DFT (r2SCAN) gives MoCoB (Pnma) a superconducting critical temperature Tc at μ* = 0.10 of 0.00 K and a superconducting critical temperature Tc at μ* = 0.16 of 0.00 K.
DFT (r2SCAN) gives LaNi2Si2 (I4/mmm, No. 139) a superconducting critical temperature Tc at μ* = 0.10 of 1.4 K and a superconducting critical temperature Tc at μ* = 0.16 of 0.33 K.
DFT (r2SCAN) predicts that NSr2 (R-3m, No. 166) has a superconducting critical temperature Tc at μ* = 0.10 of 0.00 K and a superconducting critical temperature Tc at μ* = 0.16 of 0.00 K.
DFT (r2SCAN) gives AlCTa2 MAX phase (P63/mmc, No. 194) a superconducting critical temperature Tc at μ* = 0.10 of 0.16 K and a superconducting critical temperature Tc at μ* = 0.16 of 0.00 K.
DFT (r2SCAN) gives L12 Ir3Ta a superconducting critical temperature Tc at μ* = 0.10 of 0.00 K and a superconducting critical temperature Tc at μ* = 0.16 of 0.00 K.
DFT (r2SCAN) gives LaOs2Si2 (I4/mmm, No. 139) a superconducting critical temperature Tc at μ* = 0.10 of 0.00 K and a superconducting critical temperature Tc at μ* = 0.16 of 0.00 K.
PBEsol + spin-orbit coupling gives FeSi-type AlPt a superconducting critical temperature Tc at μ* = 0.10 of 0.00 K and a superconducting critical temperature Tc at μ* = 0.16 of 0.00 K.
DFT (r2SCAN) predicts that CuIrMg4 (I422, No. 97) has a superconducting critical temperature Tc at μ* = 0.10 of 0.00 K and a superconducting critical temperature Tc at μ* = 0.16 of 0.00 K.
DFT (r2SCAN) gives CaZn5 (P6/mmm, No. 191) a superconducting critical temperature Tc at μ* = 0.10 of 0.92 K and a superconducting critical temperature Tc at μ* = 0.16 of 0.18 K.
DFT (r2SCAN) gives CN7Ti8 (Fm-3m, No. 225) a superconducting critical temperature Tc at μ* = 0.10 of 10 K and a superconducting critical temperature Tc at μ* = 0.16 of 4.9 K.
DFT (r2SCAN) gives LaRhIr (Imma) a superconducting critical temperature Tc at μ* = 0.10 of 0.00 K and a superconducting critical temperature Tc at μ* = 0.16 of 0.00 K.
PBEsol + spin-orbit coupling predicts that SbSc2Se (Pmmn, No. 59) has a superconducting critical temperature Tc at μ* = 0.10 of 0.00 K and a superconducting critical temperature Tc at μ* = 0.16 of 0.00 K.
DFT (r2SCAN) gives CuGaPt6 (Fm-3m, No. 225) a superconducting critical temperature Tc at μ* = 0.10 of 3.8 K and a superconducting critical temperature Tc at μ* = 0.16 of 1.9 K.
PBEsol + spin-orbit coupling predicts that Ba2CuPt (R3m, No. 160) has a superconducting critical temperature Tc at μ* = 0.10 of 0.13 K and a superconducting critical temperature Tc at μ* = 0.16 of 0.00 K.
DFT (r2SCAN) predicts that α-SV3 has a superconducting critical temperature Tc at μ* = 0.10 of 6.6 K and a superconducting critical temperature Tc at μ* = 0.16 of 3.0 K.
DFT (r2SCAN) gives In2Zr (I41/amd, No. 141) a superconducting critical temperature Tc at μ* = 0.10 of 0.00 K and a superconducting critical temperature Tc at μ* = 0.16 of 0.00 K.
DFT (r2SCAN) gives C3NZr4 (Pm-3m, No. 221) a superconducting critical temperature Tc at μ* = 0.10 of 1.1 K and a superconducting critical temperature Tc at μ* = 0.16 of 0.10 K.
DFT (r2SCAN) predicts that PPt5Zn (P4/mmm, No. 123) has a superconducting critical temperature Tc at μ* = 0.10 of 0.00 K and a superconducting critical temperature Tc at μ* = 0.16 of 0.00 K.
PBEsol + spin-orbit coupling gives Ca6IrSr2 (Fm-3m, No. 225) a superconducting critical temperature Tc at μ* = 0.10 of 0.00 K and a superconducting critical temperature Tc at μ* = 0.16 of 0.00 K.
DFT (r2SCAN) predicts that Ti5CN4 (Immm) has a superconducting critical temperature Tc at μ* = 0.10 of 11 K and a superconducting critical temperature Tc at μ* = 0.16 of 5.2 K.
DFT (r2SCAN) gives SSiZr (P4/nmm, No. 129) a superconducting critical temperature Tc at μ* = 0.10 of 0.00 K and a superconducting critical temperature Tc at μ* = 0.16 of 0.00 K.
DFT (r2SCAN) gives YCuSb2 (P4/nmm) a superconducting critical temperature Tc at μ* = 0.10 of 0.59 K and a superconducting critical temperature Tc at μ* = 0.16 of 0.10 K.
DFT (r2SCAN) gives Sc2GeAs (Cmcm) a superconducting critical temperature Tc at μ* = 0.10 of 0.00 K and a superconducting critical temperature Tc at μ* = 0.16 of 0.00 K.
DFT (r2SCAN) predicts that SrMg6Zn6 (Immm) has a superconducting critical temperature Tc at μ* = 0.10 of 0.17 K and a superconducting critical temperature Tc at μ* = 0.16 of 0.00 K.